Calculated properties

calcium nickel oxide CaNi₄O₈ (R-3m, rhombohedral) / r²SCAN / incompressibility: 108 GPa
Fe-Co compound Fe₁₁Co₅ (Pm-3m, cubic) / r²SCAN / incompressibility: 200 GPa
As₂S₅ (Fdd2, orthorhombic) / r²SCAN / incompressibility: 7 GPa
Cd-Bi compound CdBi₂ (I4₁22, tetragonal) / r2SCAN+rVV10 / incompressibility: 32 GPa
lead silicide PbSi₃ (P-4m2, tetragonal) / r2SCAN+rVV10 / incompressibility: 71 GPa
AgMgGaSe3 (Cm) / r2SCAN+rVV10 / incompressibility: 56 GPa
CrGeO₄ (I4₁md, tetragonal) / r²SCAN / incompressibility: 258 GPa
NbO(AsO4) (P4/nmm) / r²SCAN / incompressibility: 101 GPa